Calculated properties

1. Tl2PrPmS4 (P2/m): r2SCAN+rVV10 energy of formation -1.68 eV per atom
2. tetragonal Sr2Ni4InGe3 (No. 115): DFT-r2SCAN energy of formation -0.42 eV per atom
3. orthorhombic Ba3Pt2Ga2 (No. 71): DFT-r2SCAN energy of formation -0.75 eV per atom
4. orthorhombic Mg2RuB6 (No. 55): DFT-r2SCAN energy of formation -0.27 eV per atom
5. orthorhombic La2Pd5Sb3 (No. 36): DFT-r2SCAN energy of formation -0.89 eV per atom
6. orthorhombic BaCaEuSb2 (No. 36): r2SCAN+rVV10 energy of formation -1.26 eV per atom
7. Sc2IrZn16 (R3m): DFT-r2SCAN energy of formation -0.24 eV per atom
8. fergusonite thulium orthoniobate: DFT-r2SCAN energy of formation -3.51 eV per atom
9. CaCuAgIn (F-43m): DFT-r2SCAN energy of formation -0.21 eV per atom
10. Li2YNpTe4 (P2/m): r2SCAN+rVV10 energy of formation -1.41 eV per atom
11. Na3Nd2PmTe6 (C2/m): r2SCAN+rVV10 energy of formation -1.58 eV per atom
12. orthorhombic Cs2Ag2ZrTe4 (No. 21): r2SCAN+rVV10 energy of formation -0.94 eV per atom